Simulation summary

We ran transition-state theory on r2SCAN+rVV10 on bis(cyclopentadienyl)dimethylhafnium adsorbed on a full inhibitor layer of butanethiol (bound by BuSH → C4H9S* + ½ H2; 5.7 per nm²), less one molecule per cell, on bare Ru(0001) (1.57 nm² cell, gas at 10 Pa) (remark: not checked against measurements; with estimated vibrations) and found that its log10 of the equilibrium site occupancy (fraction of sites) by the intact molecule at 250 °C, neglecting reactions is -8.4.

When bis(cyclopentadienyl)ruthenium adsorbed on SiO2 (amorphous, Si-CH3 surface density 4.1/nm²) (in-plane cell area 1.45 nm², pressure of the gas 10 Pa) is calculated with transition-state theory on HSE06-D3(BJ)//r2SCAN+rVV10 (remark: not checked against measurements; one patch of a glass that a learned potential made; the slab may have a lower form), the log10 of the equilibrium site occupancy (fraction of sites) by the intact molecule at 250 °C, neglecting reactions is -7.2.

We ran transition-state theory on r2SCAN+rVV10 on the reaction MoO2Cl2 → MoO2Cl* + Cl* at a full inhibitor layer of p-toluidine (bound by toluidine → C7H8N* + ½ H2; 5.6 per nm²) on bare TiN(100) (1.78 nm² cell, gas at 10 Pa) (remark: not checked against measurements; from a constrained structure, not a true saddle; the final products' energy is unknown; the inhibitors move aside, over an unknown barrier; with estimated vibrations) and found that its lg(r_net / s⁻¹) per site, competing pathways excluded, T = 250 °C is -36.3, its lg(r_net / s⁻¹) per site, competing pathways excluded, T = 400 °C is -28.7 and its lg(r_net / s⁻¹) per site, competing pathways excluded, T = 550 °C is -23.8.

When the reaction Ru(dmbd)(CO)3 → Ru(dmbd)(CO)2* + CO (Ru(dmbd)(CO)3 = tricarbonyl(2,3-dimethylbutadiene)ruthenium) on amorphous HfO2 film surface with an areal OH density of 6.7/nm² (simulation cell cross-section 1.19 nm²) is calculated with rev-vdW-DF2//r2SCAN+rVV10 (remark: not checked against measurements; one patch of a glass that a learned potential made), the ΔE_rxn (separated reactants → separated products, surface annealed) is 0.56 eV.

We ran RPBE//r2SCAN+rVV10 on the reaction MoOCl4 → MoOCl3* + Cl* on W(110), with half a layer of O in threefold hollows (2×1) (1.13 nm² cell) (remark: r2SCAN+rVV10 missed its lab check on barriers; a structure isn't fully relaxed; includes a rearrangement of the surface) and found that its barrier height measured from the adsorbed state is 0.01 eV.

We ran transition-state theory on rev-vdW-DF2//r2SCAN+rVV10 on the reaction MoH(MeCp)(CO)(NO)* + H2 → MoH2(CO)(NO)* + MeCpH on Si(100)-(2×1), with one H on each dimer atom, carrying the product of Mo(MeCp)(CO)2(NO) → Mo(MeCp)(CO)(NO)* + CO (1.18 nm² cell, gas at 10 Pa) (remark: not checked against measurements; other bonds change too) and found that its Arrhenius activation energy for desorption of the gaseous product at 250 °C is 1.70 eV and its 250 °C desorption rate constant of the gaseous product, as log10(k/s⁻¹) is 1.7.

When HfCl4 adsorbed on a full inhibitor layer of CF3C2H4SH (bound by CF3C2H4SH → C3H4SF3* + ½ H2; 6.1 per nm²) on clean Cu(111) (simulation cell cross-section 1.48 nm²) is calculated with r2SCAN+rVV10, the nearest-neighbour distance from the molecule's Cl to inhibitor F is 3.26 Å, the Hf height of the precursor above the pristine layer's top heavy atom is 3.1 Å and the Bader charge of the adsorbate is 0.03 e.

We ran transition-state theory on ωB97M-V//r2SCAN+rVV10 on the reaction Mo(CO)6 → MoC6O6(NH2)* (in which the surface's Si-N bond parts, with what it took from the surface in brackets) at a full inhibitor layer of octylphosphonic acid (bound by OctPO3H2 + NH2* → PC8H18O3* + NH3; 4.3 per nm²) on a-Si3N4 with 4.3 NH2/nm² and 4.3 NH/nm² (in-plane cell area 1.16 nm², pressure of the gas 10 Pa) (remark: not checked against measurements; from a constrained structure, not a true saddle; its edge-sharing tetrahedra may be unusually reactive; one patch of a glass that a learned potential made; other bonds change too; the slab has a lower form; with estimated vibrations) and found that its log10 of the forward rate constant from the adsorbed state (s⁻¹) at 250 °C is -67.9.